formula; symmetry; theory; remark; bulk/shear modulus ratio; v_l [km s⁻¹]; transverse elastic wave velocity v_t [km s⁻¹]; average sound velocity [km s⁻¹]; T_D [K]; minimum lattice contribution to the thermal conductivity [W m-1 K-1]
GeSeS; No. 25; r2SCAN+rVV10; -; 2.17; 3.41; 1.82; 2.04; 209; 0.47
C10H14O3S2; P21; r2SCAN+rVV10; -; 2.50; 3.61; 1.85; 2.07; 293; 0.92
In₃O₂F₅; No. 62; r2SCAN; -; 2.29; 5.40; 2.84; 3.17; 416; 1.2
Co2MnS4; Imma; r2SCAN; metallic, and in good metals electrons carry most of the heat; 1.81; 5.76; 3.25; 3.61; 427; 1.1